First-principles data

r2SCAN run on CoNiPt intermetallic (Ama2, orthorhombic) finished: formation energy = -0.07 eV per atom
HSE06 run on chalcopyrite CdSb2Si finished: formation energy = 0.00 eV per atom
HSE06 run on Sb2SeZn (R3m, rhombohedral) finished: formation energy = -0.33 eV per atom
r²SCAN+U run on calcium vanadium oxide Ca2VO3 (P-3m1, trigonal) finished: formation energy = -2.90 eV per atom
r2SCAN run on ordered CuBSe1.5S0.5 (C2, monoclinic) finished: formation energy = -0.24 eV per atom
r²SCAN+U run on B6BeO16Ti3 (R3m, rhombohedral) finished: formation energy = -2.85 eV per atom
r2SCAN run on calcium nitride Ca3N (R-3c, rhombohedral) finished: formation energy = -0.64 eV per atom
r²SCANh run on bismuth pyrotitanate (Ima2, orthorhombic) finished: formation energy = -2.42 eV per atom
r2SCAN run on barium lutetium palladium oxide BaLu2PdO5 (Pnma, orthorhombic) finished: formation energy = -2.91 eV per atom
r2SCAN run on spinel-type potassium tetracyanozincate finished: formation energy = -0.20 eV per atom [experiment: formation enthalpy -100 kJ/mol, or -0.09422 eV/atom (298 K)]
r2SCAN run on indium beta-alumina (Al11InO17) finished: formation energy = -3.15 eV per atom
r²SCAN+U run on Ca2V3O8 (C2/m) finished: formation energy = -2.84 eV per atom